Computed values

a-Al2O3 on a-In3GaZn2O8, O atom (bonded to 1 H at 0.98 Å, 1 Al at 2.01 Å and 1 In at 2.12 Å; bonded to the added H; 0.7 Å into the amorphous In3GaZn2O8 from the interface) at an O vacancy with added 2 H (charge +2; 2.0 Å into the amorphous In3GaZn2O8 from the interface) in a stack / HSE06 ΔSCF (remark: atoms' shifts narrowly missed their lab check; one small model of the interface; includes a wider rearrangement of the stack; the passivant doesn't stay bonded at the defect) / ΔEB(O 1s) relative to the same atom in the defect-free system 1.92 eV
a-In-Zn-O (cation ratio In:Zn = 1:1), O atom (neighbours Zn at 1.93 Å (which has 4 O), In at 2.04 Å (5 O), In at 2.13 Å (6 O)), pristine, quenched model 1, 1 eV broadening, energies calibrated against the measured ZnO peak / r2SCAN with a full core hole (remark: such values missed their lab check; a learned potential made the glass) / O K-edge XANES onset energy at σ = 0.25 Mb 531.28 eV / O K-edge absorption centroid position in the 528–548 eV window 538.39 eV / location of the 1st of 4 maxima in the O K-edge absorption cross-section 533.0 eV / O K-edge photoabsorption peak location (no. 2 of 4) 534.9 eV / E_peak (O K-edge absorption, peak 3 of 4) 537.0 eV / O K-edge XAS peak position (4th of 4 peaks) 538.8 eV